DFT results

Calculations on Si substituting for Al (site 1 of 4) in Ag5Cu2Al7 [P-6m2] (3.57% Si) with optPBE-vdW yield a mean density of states in a window of roughly ±0.4 eV centred on E_F of 0.283 states/eV per atom.